Simulation summary

r²SCAN+rVV10 gives GaN in the NaCl (B1) structure containing 50% yttrium on the metal sites (stress-free, one quasi-random Ga24Y24N48 cell) a Bader charge of Ga (average) of 1.55 e, a Bader charge of Y (average) of 2.01 e and a Bader charge of N (average) of -1.78 e. r²SCAN+rVV10 predicts that GaN in the flat-layer P6_3/mmc-type hexagonal structure (planarity imposed), cation sites 6.25% occupied by Zr and 2.08% vacant for charge neutrality (stress-free, one quasi-random Ga44Zr3N48 cell) has a Bader charge of Ga (average) of 1.70 e, a Bader charge of Zr (average) of 2.34 e and a Bader charge of N (average) of -1.70 e. r²SCAN+rVV10 gives Ga0.75Sc0.25N in the NaCl (B1) structure containing 12.5% indium on the metal sites (stress-free, one quasi-random Ga30Sc12In6N48 cell) a Bader charge of Ga (average) of 1.70 e, a Bader charge of Sc (average) of 1.93 e, a Bader charge of In (average) of 1.69 e and a Bader charge of N (average) of -1.75 e. r²SCAN+rVV10 gives layered hexagonal phase of GaN with a gadolinium cation fraction of 8.33%, constrained to stay flat (clamped to the wurtzite phase's (0001) plane at -3% biaxial strain, one quasi-random Ga44Gd4N48 cell) a Bader charge of Ga (average) of 1.63 e, a Bader charge of Gd (average) of 1.96 e and a Bader charge of N (average) of -1.66 e.